When an In atom (with a share of the trapped electrons; neighbours O at 2.18, 2.22, 2.25, 2.25 and 2.34 Å; nearest metal In at 3.04 Å; 5.46 Å from the defect) at interstitial H (charge -1; as a hydroxyl; nearest metals Zn at 2.6 Å, Zn at 2.7 Å, In at 2.7 Å, In at 2.9 Å and Zn at 3.4 Å) in amorphous InGaZnO₄ is calculated with LAK ΔSCF on r2SCAN geometries (remark: not checked against measurements; a learned potential made the glass; it may ionize in a larger cell; metals trap two of the electrons, and in HSE06 such forms are almost never as stable as charge +1; without the cell's charged background, about 0.2 eV higher per unit of positive charge), the ΔEB(In 3d) with respect to the pristine-film In average is -0.47 eV.